{"formula": "VH2/α-Ga2O3(0001)", "xc": "r2SCAN meta-GGA", "interfacial energy [J/m^2]": -2.29}
{"formula": "HfN/Si(110)", "xc": "r2SCAN meta-GGA", "interfacial energy [J/m^2]": 1.31}
{"formula": "RhPb/ZnO(0001)", "xc": "r2SCAN meta-GGA", "interfacial energy [J/m^2]": 1.09}
{"formula": "TiSi on Si(111), with segregated Pd", "xc": "r2SCAN meta-GGA", "interfacial energy [J/m^2]": 1.04}